Simulation summary

compound  symmetry  functional  result
PtAgSb  F-43m  r²SCAN  partial DOS of Pt 5d states at EF per eV and Pt atom 0.41; partial DOS of Ag 4d states at EF per eV and Ag atom 0.10; partial DOS of Sb 5s states at EF per eV and Sb atom 0.088; partial DOS of Sb 5p states at EF per eV and Sb atom 0.57
tetragonal Sc₄MgCu  P4/mmm  r²SCAN  partial DOS of Sc 3d states at EF per eV and Sc atom 0.80; partial DOS of Cu 3d states at EF per eV and Cu atom 0.10